Computed values

[r2SCAN ΔSCF on r2SCAN+rVV10 geometries] trimethylsilylated α-cristobalite SiO2(101) (2.4 OSiMe3/nm², 2.4 OH/nm²), N atom (in F2N; bonded to 2 F, and to C of the surface) of reacted NF3 (split into CH3F2N (with CH3 from the slab, with no bond to the surface) and F (on Si)), surface concentration Γ = 0.61 nm⁻² (remark: not checked against measurements; one of several forms of this termination; other products may be lower; less sure, as electrons probably drifted into a level that the hole pulls down): N 1s chemical shift referenced to the nitrogen atom bonded to 3 F in the free NF3 molecule = -5.39 eV, final-state component ΔE_final of the N 1s shift from N bonded to 3 F in NF3 gas = -1.57 eV
[HSE06 ΔSCF on r2SCAN+rVV10 geometries] bare a-InGaZnO4 surface, N atom (bonded to 2 C and In, and to Ga of the surface) of intact adsorbed In(NMe2)3, surface concentration Γ = 0.86 nm⁻² (remark: not checked against measurements; one small patch, and a learned potential made the glass): core-level N 1s binding-energy shift (relative to N bonded to 2 C and In in gaseous In(NMe2)3) = 1.01 eV
[HSE06 ΔSCF on r2SCAN geometries] wurtzite GaN, Al substituting for Ga next to a vacancy on the Ga sublattice (Al_Ga–V_Ga), charge -3, atom: N with 1 Al at 1.79 Å and 2 Ga at 1.85 Å, 1.8 Å from the defect (remark: such values missed their lab check): binding-energy shift of the N 1s photoemission peak from its position in the defect-free material = -2.81 eV
[r2SCAN ΔSCF on HSE06 geometries] Al2O3/Al0.25Ga0.75N(0001) interface, N atom (bonded to 1 Al at 1.87 Å and 3 Ga at 1.94 to 1.97 Å; 3.3 Å from the defect's centre; 6.1 Å into the Al0.25Ga0.75N from the interface at the N face (000-1) of Al0.25Ga0.75N) at an N vacancy (charge 0; spin moment 1 μB; 6.1 Å into the Al0.25Ga0.75N from the interface at the N face (000-1) of Al0.25Ga0.75N) in a stack (remark: atoms' shifts narrowly missed their lab check; one small model of the interface; the glass has partly ordered; the mean of any spin-split line): E_B(N 1s) − ⟨E_B⟩(N 1s inside defect-free Al0.25Ga0.75N) = -0.27 eV
[HSE06 ΔSCF on r2SCAN+rVV10 geometries] bare (100)-oriented silicon surface with asymmetric dimers in a primitive (2×2) pattern, N atom (bonded to 2 C and Zr, and to Si of the surface; one of 2 alike) of intact adsorbed ZrCp(NMe2)3, surface concentration Γ = 0.85 nm⁻² (remark: not checked against measurements; partly dissociated, with a bond stretched by over 18%): shift in N 1s binding energy from that of N bonded to 2 C and Zr in tris(dimethylamido)cyclopentadienylzirconium vapour = 1.51 eV
[r2SCAN ΔSCF on r2SCAN+rVV10 geometries] hydroxylated monoclinic HfO2(001), with 7.6 bridging OH per nm², N atom (in C6H18N3Sn; bonded to 2 C and Sn; one of 2 alike) of the adsorbed product of the step O-H* + Sn(NMe2)4 → O-Sn(NMe2)3* + HNMe2, coverage 0.95 per nm² (remark: not checked against measurements; the product may have lower forms): N 1s XPS peak shift in binding energy, referenced to the N site bonded to 2 C and Sn in the gas-phase TDMASn precursor = -0.98 eV, initial-state shift ΔE_init(N 1s) relative to N bonded to 2 C and Sn in a free Sn(NMe2)4 molecule = -0.14 eV, final-state (screening) part of the N 1s shift (relative to N bonded to 2 C and Sn in gaseous Sn(NMe2)4) = -0.84 eV
[r2SCAN ΔSCF on r2SCAN+rVV10 geometries] bare Cu(111), N atom (bonded to 2 C and Si, and to Cu of the surface; one of 2 alike) of intact adsorbed SiMe2(NMe2)2, coverage 1.14 per nm² (remark: not checked against measurements; the hole is probably overscreened in this small cell): N 1s core-level shift relative to N bonded to 2 C and Si in gas-phase SiMe2(NMe2)2 after adding the work function of the adsorbate-free surface = 0.61 eV, final-state (screening) part of the N 1s shift (relative to N bonded to 2 C and Si in gaseous SiMe2(NMe2)2, after adding the adsorbate-free surface's work function) = -2.22 eV
[PBEsol ΔSCF on HSE06 geometries] SiO2/Si3N4, N atom (bonded to 3 Si at 1.71 to 1.77 Å; 1.7 Å from the defect's centre; 5.0 Å into the amorphous Si3N4 from the interface) at a Si dangling bond (backed by three N) (charge +1; 6.4 Å into the amorphous Si3N4 from the interface) in a stack (remark: atoms' shifts narrowly missed their lab check; one small model of the interface): N 1s binding energy shift relative to the average inside the defect-free amorphous Si3N4 = 1.02 eV, ΔE_init(N 1s) relative to the mean binding energy inside defect-free a-Si3N4 = 1.04 eV, N 1s CLS, screening part (ref. mean line inside defect-free a-Si3N4) = -0.02 eV
[r2SCAN ΔSCF on r2SCAN+rVV10 geometries] bare Ru(0001), N atom (in C4H10NSi; bonded to 2 C and Si, and to Ru of the surface) of reacted SiH3(NEt2) (split into C4H10NSi (on Ru) and 3 × H (on Ru)), coverage 0.99 per nm² (remark: not checked against measurements; other products may be lower): core-level N 1s binding-energy shift (relative to N bonded to 2 C and Si in gaseous SiH3(NEt2), after adding the adsorbate-free surface's work function) = -0.41 eV, initial-state part of the N 1s shift (relative to N bonded to 2 C and Si in gaseous SiH3(NEt2), after adding the adsorbate-free surface's work function) = 2.37 eV, final-state (screening) part of the N 1s shift (relative to N bonded to 2 C and Si in gaseous SiH3(NEt2), after adding the adsorbate-free surface's work function) = -2.78 eV
[HSE06 ΔSCF on r2SCAN geometries] wurtzite AlN (space group P63mc), interstitial N next to interstitial N, charge 0, atom: N with 2 N at 1.26 to 1.39 Å and 2 Al at 1.81 to 2.28 Å, part of the defect (remark: such values missed their lab check): binding-energy shift of the N 1s photoemission peak from its position in the defect-free material = 3.78 eV
[PBEsol ΔSCF on r2SCAN geometries] β-Si3N4 (space group P6_3/m, no. 176), Ge substituting for Si next to the O interstitial (Ge_Si–O_i), charge 0, atom: N with 1 O at 1.51 Å, 2 Si at 1.77 to 1.83 Å and 1 Ge at 1.88 Å, 1.5 Å from the defect (remark: such values missed their lab check): N 1s XPS chemical shift vs. the equivalent site in the defect-free crystal = 2.30 eV, N 1s core-level binding energy shift relative to the average over N sites in the perfect crystal = 2.40 eV
[PBEsol ΔSCF on r2SCAN+rVV10 geometries] clean W(110) surface, N atom (in N2; bonded to N, and to 3 W of the surface; one of 2 alike) of reacted N2O (split into N2 (on W) and O (on W)), surface concentration Γ = 0.88 nm⁻² (remark: not checked against measurements; other products may be lower): N 1s XPS BE shift (ref. N bonded to N in N2O gas, adsorbate-free surface WF added) = -4.86 eV
[PBEsol ΔSCF on r2SCAN+rVV10 geometries] clean Mo(110) surface, N atom (bonded to 3 Mo of the surface) of adsorbed atomic N, surface concentration Γ = 0.89 nm⁻² (remark: not checked against measurements): E_B(N 1s) + Φ(adsorbate-free surface) − E_B(N 1s of N bonded to 3 H in gas-phase NH3) = -4.12 eV
[PBEsol ΔSCF on r2SCAN+rVV10 geometries] hydroxylated α-Al2O3(0001), with 15.3 bridging OH per nm², N atom (in C10H24MoN3; bonded to 2 C and Mo; accepting an H bond from O) of the adsorbed product of the step O-H* + Mo(NtBu)2(NMe2)2 → O-Mo(NtBu)2(NMe2)* + HNMe2, coverage 0.73 per nm² (remark: not checked against measurements; the product may have lower forms): core-level N 1s binding-energy shift (relative to N bonded to 2 C and Mo in gaseous Mo(NtBu)2(NMe2)2) = -0.27 eV
[r2SCAN ΔSCF] rutile SnO2 (space group P4_2/mnm, no. 136), N substituting for O next to Ta substituting for Sn (N_O–Ta_Sn), charge 0, atom: N with 1 Ta at 1.89 Å and 2 Sn at 2.06 to 2.09 Å, part of the defect (remark: such values missed their lab check): ΔE_B(N 1s) relative to N_O (q = -1) = 0.94 eV, initial-state contribution to the N 1s core-level shift relative to substitutional N on the O site in charge state -1 = 0.98 eV, final-state relaxation contribution to the N 1s BE shift (reference: N on the O sublattice at charge -1) = -0.04 eV
[r2SCAN ΔSCF on HSE06 geometries] SiO2 on the polar faces of GaN, N atom (bonded to 4 Ga at 1.91 to 2.08 Å; 2.3 Å from the defect's centre; 3.3 Å into the GaN from the interface at the N face (000-1) of GaN) at interstitial H (charge -1; 2.0 Å into the GaN from the interface at the N face (000-1) of GaN) in a stack (remark: atoms' shifts narrowly missed their lab check; one small model of the interface): ΔBE (N 1s, same atom, with defect minus without) = -0.78 eV
[PBEsol ΔSCF on r2SCAN geometries] h-BN (space group P6_3/mmc, no. 194), H interstitial (H_i), at the measured lattice, charge -1, atom: N with 3 B at 1.42 to 1.54 Å, 2.2 Å from the defect (remark: such values missed their lab check): binding-energy shift of the N 1s photoemission peak from its position in the defect-free material = -1.88 eV
[r2SCAN ΔSCF on r2SCAN+rVV10 geometries] hydroxylated m-ZrO2(-111) at a bridging OH coverage of 4.5 nm⁻², N atom (in C7H12NOZr; bonded to 2 C and Zr, and to Zr of the surface) of the adsorbed product of the step O-Zr(C5H5)(NMe2)2* + H2O → O-Zr(C5H5)(NMe2)(OH)* + HNMe2 (earlier: ZrCp(NMe2)3 binds at O-H and loses NMe2 as HNMe2), surface concentration Γ = 0.75 nm⁻² (remark: not checked against measurements; the product may have lower forms): shift in N 1s binding energy from that of N bonded to 2 C and Zr in tris(dimethylamido)cyclopentadienylzirconium vapour = -0.27 eV, initial-state part of the N 1s shift (relative to N bonded to 2 C and Zr in gaseous ZrCp(NMe2)3) = 0.72 eV, final-state (screening) part of the N 1s shift (relative to N bonded to 2 C and Zr in gaseous ZrCp(NMe2)3) = -0.99 eV
[RPBE ΔSCF on r2SCAN+rVV10 geometries] clean Al(111) surface, N atom (in C6H18HfN3; bonded to 2 C and Hf; one of 2 alike) of the adsorbed product of the step Hf(NMe2)4 → Hf(NMe2)3* + NMe2*, surface concentration Γ = 0.91 nm⁻² (remark: not checked against measurements; the product may have lower forms; the hole is probably overscreened in this small cell): N 1s CLS (reference: N bonded to 2 C and Hf in gaseous Hf(NMe2)4, adsorbate-free surface WF added) = -0.68 eV
[HSE06 ΔSCF on r2SCAN geometries] cubic C (space group Fd-3m, no. 227), N interstitial (N_i), charge +1, atom: N with 3 C at 1.26 to 1.40 Å, part of the defect (remark: such values missed their lab check): ΔE_B(N 1s) relative to N_C (q = +1) = -3.47 eV
[r2SCAN ΔSCF on r2SCAN+rVV10 geometries] clean Pt(111) surface, N atom (in C2H6N; bonded to 2 C, and to 2 Pt of the surface) of the adsorbed product of the step SiMe3(NMe2) → SiMe3* + NMe2*, surface concentration Γ = 0.94 nm⁻² (remark: not checked against measurements; the program warned about the relaxation's electronic state; the product may have lower forms): N 1s BE shift from N attached to 2 C and one Si in TMSDMA vapor, after addition of the adsorbate-free substrate's work function = 0.55 eV, initial-state shift ΔE_init(N 1s) relative to N bonded to 2 C and Si in a free SiMe3(NMe2) molecule, corrected by adding the work function of the slab without adsorbate = 4.34 eV, N 1s XPS shift, final-state part (ref. N bonded to 2 C and 1 Si in SiMe3(NMe2) gas, Φ of adsorbate-free surface added) = -3.79 eV
[r2SCAN ΔSCF on r2SCAN+rVV10 geometries] clean β-Ga2O3(010) surface, N atom (in C2H6N; bonded to 2 C, and to 2 Ga of the surface) of the adsorbed product of the step SiMe3(NMe2) → SiMe3* + NMe2*, surface concentration Γ = 0.73 nm⁻² (remark: not checked against measurements; the surface is metastable, as it has a lower form; the product may have lower forms): shift in nitrogen 1s binding energy from its value for N bonded to 2 C and one Si in N,N-dimethyltrimethylsilylamine vapour = 1.17 eV, N 1s BE shift (initial-state only, vs. N bound to 2 C and Si in TMSDMA gas) = 2.95 eV, screening part of the nitrogen 1s core-level shift measured from N with 2 C and one Si as bonded neighbours in SiMe3(NMe2) vapour = -1.78 eV
[PBEsol ΔSCF on r2SCAN geometries] 4H-SiC, N substituting for C next to O substituting for C (N_C–O_C), 4H polytype, charge +1, on the C site with 4 Si at 1.89 Å, atom: N with 3 Si at 1.81 to 1.82 Å, part of the defect (remark: such values missed their lab check): ΔE_B(N 1s) relative to N_C (q = +1) = -1.19 eV
[r2SCAN ΔSCF on HSE06 geometries] Si4O5N2 on (001)-oriented Si, N atom (bonded to 4 Si at 1.78 to 1.89 Å; 1.9 Å from the defect's centre; 0.5 Å into the amorphous Si4O5N2 from the interface) at a Si dangling bond (backed by two N and one O) (charge +1; 1.4 Å into the amorphous Si4O5N2 from the interface) in a stack (remark: atoms' shifts narrowly missed their lab check; one small model of the interface): ΔBE (N 1s, same atom, with defect minus without) = 1.93 eV